Calculated properties

1. hydrogen interstitial at the Σ75 asymmetric grain boundary (3 -4 0)/(2 -11 10) in face-centered cubic copper, misorientation angle 52.2°, MLIP stability rank 107/151 (rank 1 most stable), solute coverage 1.04 atoms/nm²: r²SCAN (remark: not checked against measurements; may depend on the cell's size) energy of segregation from the most favorable bulk Cu site (negative for exothermic segregation) 0.01 eV